Computed values

Compound & Space group & Case & Method & Electron affinity (EA) [eV] \\
\hline
GeSnO4 & P21/c & (0 0 1) slab, slab thickness = 5.1 Å & HSE06@PBE & 6.12 \\